DFT results

dissociative ionization of gaseous HfO by electron impact to form Hf⁺ + O + 2 e⁻ by r2SCAN-D4//ωB97X-D3(BJ) (remark: not checked against measurements; includes a large, rough spin-orbit shift; an atom's spin-orbit lowering may be too small) → thermochemical onset at 0 K 14.78 eV
gas-phase dissociative ionization e⁻ + Ga(OEt)3 → Ga(OEt)2 + OEt⁺ (rearranged) + 2 e⁻ by ωB97M-V//ωB97X-D3(BJ) (remark: not checked against measurements) → thermochemical onset at 0 K 9.97 eV